crystal, system, method, remark, quadrupole coupling C_Q of ¹⁷O [MHz], field-gradient asymmetry η
a-InGaZnO4 at a low density of 5.24 g/cm³, "O atom (bonded to 2 In and 1 Ga; 3.86 Å from the defect) at an O vacancy (charge +2; the missing O was bonded to 1 In and 3 Zn; nearest metals In at 2.2 Å, Zn at 2.3 Å, Zn at 2.4 Å, Zn at 2.5 Å and Ga at 3.6 Å)", r2SCAN, such values missed their lab check; a learned potential made the glass; includes a lasting rearrangement of the glass, 5.47, 0.48